Simulation summary

monoclinic AlGaO3 (C2/m, #12) by DFT (PBEsol) -> volume 10.1 Å³ per atom
Be3HgS3Se (P3m1, #156) by AM05 -> computed band gap 1.27 eV